Simulation summary

r2SCAN gives orthorhombic TiPdPt₄ (Cmmm) an absorptive part of the interband relative permittivity at 3 eV of 21 and an absorptive part of the interband relative permittivity at 5 eV of 5.7. r2SCAN predicts that tetragonal BaRh₂GaSn (I4mm) has an absorptive part of the interband relative permittivity at 3 eV of 8.8 and an absorptive part of the interband relative permittivity at 5 eV of 4.8. r2SCAN gives orthorhombic Pd₃BiP (Imma) an absorptive part of the interband relative permittivity at 3 eV of 13 and an absorptive part of the interband relative permittivity at 5 eV of 6.8. r2SCAN predicts that Ca3Zn2In4 (C2/m) has an absorptive part of the interband relative permittivity at 0.5 eV of 26, an absorptive part of the interband relative permittivity at 0.75 eV of 15, an absorptive part of the interband relative permittivity at 1 eV of 35, an absorptive part of the interband relative permittivity at 1.25 eV of 30, an absorptive part of the interband relative permittivity at 1.5 eV of 36 and an absorptive part of the interband relative permittivity at 2 eV of 24. r2SCAN gives orthorhombic Sc₂ZrNi₄Ge₂Si₂ (Immm) an absorptive part of the interband relative permittivity at 0.5 eV of 37, an absorptive part of the interband relative permittivity at 0.75 eV of 27, an absorptive part of the interband relative permittivity at 1 eV of 32, an absorptive part of the interband relative permittivity at 1.25 eV of 29, an absorptive part of the interband relative permittivity at 1.5 eV of 23 and an absorptive part of the interband relative permittivity at 2 eV of 20. r2SCAN gives PdAu4In2 (Cmmm) an absorptive part of the interband relative permittivity at 3 eV of 9.3 and an absorptive part of the interband relative permittivity at 5 eV of 4.9. r2SCAN predicts that monoclinic Pd₇Te₃ (C2/m) has an absorptive part of the interband relative permittivity at 3 eV of 11 and an absorptive part of the interband relative permittivity at 5 eV of 6.4. r2SCAN predicts that hexagonal HfPtGa (P-62c) has an absorptive part of the interband relative permittivity at 3 eV of 15 and an absorptive part of the interband relative permittivity at 5 eV of 12.